Computed values

Calculations on interstitial hydrogen in amorphous InGaZnO4 (charge +1, as a hydroxyl whose O is bonded to Zn at 1.98 Å, Ga at 2.01 Å, Zn at 2.25 Å, with the next O 1.7 Å from H) with r²SCAN (remark: a learned potential made the glass; this method's wavenumbers just missed their lab check) yield a ν_O-H (harmonic) of 3216 1/cm, a length of the O–H bond of 0.989 Å and a Bader charge of the hydrogen atom of 0.62 e.